compound & case & functional & remark & result \\
\hline
amorphous multicomponent oxide with In, Ga and Zn cations in a mole ratio of 1:2:1 & O atom (neighbours Ga at 1.91 Å (which has 4 O), Ga at 1.92 Å (4 O), In at 2.28 Å (5 O), In at 2.38 Å (6 O)), no defects, quench #5, broadening = 1 eV, energy calibrated to expt. ZnO peak & r²SCAN with a full core hole & not checked against measurements; a learned potential made the glass & peak cross-section of the O K-edge absorption (1st of 3 peaks) 1.22 Mb; peak cross-section of the O K-edge absorption (2nd of 3 peaks) 0.89 Mb; peak cross-section of the O K-edge absorption (3rd of 3 peaks) 0.40 Mb \\
amorphous Ga-Zn oxide (Ga:Zn = 1:5) & O atom (neighbours Ga at 1.85 Å (which has 4 O), Zn at 1.93 Å (4 O), Zn at 1.93 Å (4 O)), defect-free, quenched sample 4, 1 eV broadening, energy scale calibrated to ZnO's measured peak & r²SCAN with half a core hole & not checked against measurements; a learned potential made the glass & peak cross-section of the O K-edge absorption (the only peak) 1.20 Mb \\
amorphous multicomponent oxide with In, Ga and Zn cations in a mole ratio of 10:1:1 & O atom (neighbours Ga at 1.85 Å (which has 4 O), Zn at 2.07 Å (5 O), In at 2.12 Å (4 O); 3.01 Å from the defect) at an O vacancy (charge 0; the missing O was bonded to 3 In and 1 Ga; nearest metals Ga at 1.7 Å, In at 1.9 Å, In at 2.4 Å, In at 2.9 Å and In at 3.5 Å), 1 eV line broadening, absolute energy scale set by the measured peak of ZnO & r²SCAN with a full core hole & not checked against measurements; a learned potential made the glass & peak cross-section of the O K-edge absorption (1st of 4 peaks) 0.82 Mb; peak cross-section of the O K-edge absorption (2nd of 4 peaks) 0.99 Mb; peak cross-section of the O K-edge absorption (3rd of 4 peaks) 0.98 Mb; peak cross-section of the O K-edge absorption (4th of 4 peaks) 0.46 Mb \\
amorphous multicomponent oxide with In, Ga and Zn cations in a mole ratio of 2:3:1 & O atom (neighbours Ga at 1.86 Å (which has 4 O), Ga at 1.90 Å (4 O), Ga at 2.09 Å (5 O)), no defects, quench #7, broadening = 1 eV, energy calibrated to expt. ZnO peak & r²SCAN with a full core hole & not checked against measurements; a learned potential made the glass & peak cross-section of the O K-edge absorption (1st of 3 peaks) 1.56 Mb; peak cross-section of the O K-edge absorption (2nd of 3 peaks) 0.87 Mb; peak cross-section of the O K-edge absorption (3rd of 3 peaks) 0.52 Mb \\
amorphous Ga-Zn oxide (Ga:Zn = 1:2) & O atom (neighbours Zn at 1.86 Å (which has 3 O), Zn at 1.95 Å (4 O), Zn at 1.96 Å (4 O), Zn at 2.08 Å (4 O)), defect-free, quenched sample 6, 1 eV broadening, energy scale calibrated to ZnO's measured peak & r²SCAN with a full core hole & not checked against measurements; a learned potential made the glass & peak cross-section of the O K-edge absorption (1st of 2 peaks) 1.14 Mb; peak cross-section of the O K-edge absorption (2nd of 2 peaks) 0.45 Mb \\
amorphous multicomponent oxide with In, Ga and Zn cations in a mole ratio of 2:1:3 & O atom (neighbours Zn at 1.96 Å (which has 5 O), Zn at 2.06 Å (4 O), In at 2.17 Å (5 O), In at 2.31 Å (5 O)), no defects, quench #7, broadening = 1 eV, energy calibrated to expt. ZnO peak & r²SCAN with half a core hole & not checked against measurements; a learned potential made the glass & peak cross-section of the O K-edge absorption (the only peak) 1.13 Mb \\
non-crystalline In-Ga oxide of metal composition In:Ga = 1:2 & O atom (neighbours Ga at 1.84 Å (which has 4 O), Ga at 1.92 Å (5 O), Ga at 1.98 Å (6 O)), no defects, quench #4, broadening = 1 eV, energy calibrated to expt. ZnO peak & LAK with a full core hole on r²SCAN geometries & not checked against measurements; a learned potential made the glass & peak cross-section of the O K-edge absorption (1st of 3 peaks) 1.26 Mb; peak cross-section of the O K-edge absorption (2nd of 3 peaks) 0.64 Mb; peak cross-section of the O K-edge absorption (3rd of 3 peaks) 0.43 Mb \\
non-crystalline In-Zn oxide of metal composition In:Zn = 5:1 & O atom (neighbours In at 2.06 Å (which has 5 O), In at 2.10 Å (5 O), In at 2.18 Å (5 O)), no defects, quench #2, broadening = 1 eV, energy calibrated to expt. ZnO peak & r²SCAN with a full core hole & not checked against measurements; a learned potential made the glass & peak cross-section of the O K-edge absorption (1st of 4 peaks) 0.88 Mb; peak cross-section of the O K-edge absorption (2nd of 4 peaks) 0.76 Mb; peak cross-section of the O K-edge absorption (3rd of 4 peaks) 0.51 Mb; peak cross-section of the O K-edge absorption (4th of 4 peaks) 0.43 Mb \\
amorphous Ga-Zn oxide (Ga:Zn = 1:1) & O atom (neighbours Ga at 1.91 Å (which has 4 O), Ga at 1.92 Å (4 O), Ga at 1.98 Å (4 O); 2.19 Å from the defect) at an O vacancy (charge +2; the missing O was bonded to 3 Ga; nearest metals Ga at 1.8 Å, Ga at 1.8 Å, Ga at 2.3 Å, Zn at 3.3 Å and Zn at 3.4 Å), 1 eV broadening, energy scale calibrated to ZnO's measured peak & r²SCAN with half a core hole & not checked against measurements; a learned potential made the glass; includes a lasting rearrangement of the glass & peak cross-section of the O K-edge absorption (1st of 2 peaks) 1.06 Mb; peak cross-section of the O K-edge absorption (2nd of 2 peaks) 1.31 Mb \\
non-crystalline In-Ga oxide of metal composition In:Ga = 1:5 & O atom (of a hydroxyl; neighbours Ga at 1.95 Å (which has 4 O), Ga at 2.24 Å (5 O), In at 2.24 Å (6 O); H at 0.995 Å; 0.99 Å from the defect) at interstitial H (charge +1; as a hydroxyl; nearest metals Ga at 2.4 Å, Ga at 2.5 Å, Ga at 2.6 Å, In at 2.8 Å and Ga at 2.8 Å), 1 eV line broadening, absolute energy scale set by the measured peak of ZnO & LAK with a full core hole on r²SCAN geometries & not checked against measurements; a learned potential made the glass & peak cross-section of the O K-edge absorption (1st of 2 peaks) 0.95 Mb; peak cross-section of the O K-edge absorption (2nd of 2 peaks) 1.14 Mb \\
amorphous multicomponent oxide with In, Ga and Zn cations in a mole ratio of 4:2:3 & O atom (neighbours Ga at 1.88 Å (which has 5 O), In at 2.08 Å (6 O), In at 2.22 Å (6 O)), no defects, quench #5, broadening = 1 eV, energy calibrated to expt. ZnO peak & LAK with a full core hole on r²SCAN geometries & not checked against measurements; a learned potential made the glass & peak cross-section of the O K-edge absorption (1st of 3 peaks) 0.79 Mb; peak cross-section of the O K-edge absorption (2nd of 3 peaks) 1.05 Mb; peak cross-section of the O K-edge absorption (3rd of 3 peaks) 0.42 Mb \\
non-crystalline In-Zn oxide of metal composition In:Zn = 1:5 & O atom (neighbours Zn at 1.95 Å (which has 4 O), Zn at 1.96 Å (4 O), Zn at 1.98 Å (4 O), Zn at 2.04 Å (4 O)), no defects, quench #1, broadening = 1 eV, energy calibrated to expt. ZnO peak & LAK with a full core hole on r²SCAN geometries & not checked against measurements; a learned potential made the glass & peak cross-section of the O K-edge absorption (1st of 2 peaks) 1.19 Mb; peak cross-section of the O K-edge absorption (2nd of 2 peaks) 0.42 Mb \\
amorphous multicomponent oxide with In, Ga and Zn cations in a mole ratio of 3:2:1 & O atom (neighbours In at 2.03 Å (which has 7 O), In at 2.07 Å (6 O), In at 2.07 Å (6 O)), no defects, quench #4, broadening = 1 eV, energy calibrated to expt. ZnO peak & r²SCAN with a full core hole & not checked against measurements; a learned potential made the glass & peak cross-section of the O K-edge absorption (1st of 3 peaks) 0.99 Mb; peak cross-section of the O K-edge absorption (2nd of 3 peaks) 0.92 Mb; peak cross-section of the O K-edge absorption (3rd of 3 peaks) 0.37 Mb \\
amorphous multicomponent oxide with In, Ga and Zn cations in a mole ratio of 1:3:2 & O atom (neighbours Ga at 1.90 Å (which has 4 O), Zn at 2.10 Å (4 O), In at 2.22 Å (5 O), In at 2.26 Å (6 O); 2.76 Å from the defect) at an O vacancy (charge +2; the missing O was bonded to 2 In, 1 Ga and 1 Zn; nearest metals Zn at 2.2 Å, In at 2.3 Å, In at 2.3 Å, Ga at 2.9 Å and Ga at 3.2 Å), 1 eV line broadening, absolute energy scale set by the measured peak of ZnO & r²SCAN with half a core hole & not checked against measurements; a learned potential made the glass & peak cross-section of the O K-edge absorption (1st of 4 peaks) 1.09 Mb; peak cross-section of the O K-edge absorption (2nd of 4 peaks) 1.22 Mb; peak cross-section of the O K-edge absorption (3rd of 4 peaks) 0.62 Mb; peak cross-section of the O K-edge absorption (4th of 4 peaks) 0.51 Mb \\
non-crystalline In-Ga oxide of metal composition In:Ga = 3:1 & O atom (neighbours In at 2.11 Å (which has 6 O), In at 2.12 Å (6 O), In at 2.14 Å (6 O), In at 2.34 Å (6 O)), no defects, quench #3, broadening = 1 eV, energy calibrated to expt. ZnO peak & r²SCAN with a full core hole & not checked against measurements; a learned potential made the glass & peak cross-section of the O K-edge absorption (1st of 3 peaks) 0.98 Mb; peak cross-section of the O K-edge absorption (2nd of 3 peaks) 0.74 Mb; peak cross-section of the O K-edge absorption (3rd of 3 peaks) 0.93 Mb \\
amorphous InGaZnO4 (cooled at 3 K/ps) & O atom (of a hydroxyl; neighbours Ga at 1.94 Å (which has 5 O), In at 2.29 Å (6 O), In at 2.62 Å (6 O); H at 0.972 Å; 0.97 Å from the defect) at interstitial H (charge +1; as a hydroxyl; nearest metals Ga at 2.5 Å, In at 2.7 Å, Ga at 2.9 Å, In at 3.1 Å and Zn at 3.1 Å), 1 eV broadening, energy scale calibrated to ZnO's measured peak & LAK with a full core hole on r²SCAN geometries & not checked against measurements; a learned potential made the glass & peak cross-section of the O K-edge absorption (1st of 2 peaks) 1.50 Mb; peak cross-section of the O K-edge absorption (2nd of 2 peaks) 1.16 Mb \\
amorphous Ga$_2$O$_3$ (a-Ga$_2$O$_3$) & O atom (neighbours Ga at 1.84 Å (which has 4 O), Ga at 1.90 Å (5 O), Ga at 2.01 Å (5 O)), no defects, quench #7, broadening = 1 eV, energy calibrated to expt. ZnO peak & LAK with a full core hole on r²SCAN geometries & not checked against measurements; a learned potential made the glass & peak cross-section of the O K-edge absorption (1st of 4 peaks) 1.01 Mb; peak cross-section of the O K-edge absorption (2nd of 4 peaks) 0.74 Mb; peak cross-section of the O K-edge absorption (3rd of 4 peaks) 0.88 Mb; peak cross-section of the O K-edge absorption (4th of 4 peaks) 0.49 Mb \\
non-crystalline In-Zn oxide of metal composition In:Zn = 1:3 & O atom (neighbours Zn at 1.98 Å (which has 4 O), Zn at 2.04 Å (4 O), In at 2.20 Å (6 O), In at 2.24 Å (5 O)), no defects, quench #6, broadening = 1 eV, energy calibrated to expt. ZnO peak & LAK with a full core hole on r²SCAN geometries & not checked against measurements; a learned potential made the glass & peak cross-section of the O K-edge absorption (1st of 3 peaks) 1.03 Mb; peak cross-section of the O K-edge absorption (2nd of 3 peaks) 0.49 Mb; peak cross-section of the O K-edge absorption (3rd of 3 peaks) 0.45 Mb \\
non-crystalline In-Zn oxide of metal composition In:Zn = 1:2 & O atom (neighbours In at 2.04 Å (which has 5 O), Zn at 2.06 Å (5 O), Zn at 2.12 Å (4 O), In at 2.13 Å (5 O)), no defects, quench #2, broadening = 1 eV, energy calibrated to expt. ZnO peak & r²SCAN with a full core hole & not checked against measurements; a learned potential made the glass & peak cross-section of the O K-edge absorption (1st of 5 peaks) 0.90 Mb; peak cross-section of the O K-edge absorption (2nd of 5 peaks) 0.96 Mb; peak cross-section of the O K-edge absorption (3rd of 5 peaks) 0.87 Mb; peak cross-section of the O K-edge absorption (4th of 5 peaks) 0.46 Mb; peak cross-section of the O K-edge absorption (5th of 5 peaks) 0.40 Mb \\